Simulation summary

| formula | space group | functional | result |
|---|---|---|---|
| Cu2FeS3 | Cc | r2SCAN | ρ 4.34 g/cc; decomposition energy (negative if stable) 18 meV atom⁻¹; E_coh per atom 3.99 eV/atom; N(EF) 0.53 per eV per atom |
| MgCoCrO4 | P4122 | r2SCAN | ρ 4.68 g/cc; decomposition energy (negative if stable) 62 meV atom⁻¹; E_coh per atom 5.22 eV/atom |